PET-OMat-S (machine-learned potential) predicts that HfBa2Te4 (space group I4/mmm) (remark: without LO-TO splitting) has a maximum zone-center phonon frequency (no LO-TO splitting) of 172 cm-1.